{"compound": "Co1 Ru1 V2", "space_group": "P4/mmm, tetragonal", "method": "HSEsol", "net magnetic moment [μB/atom]": 0.75}
{"compound": "Mo1 Ni1 O4(1 1 0) surface", "space_group": "Cmcm, orthorhombic", "system": "14.1 Å thick film", "method": "HSE06 hybrid DFT", "remark": "doubtful", "net magnetic moment [μB/atom]": 0.33}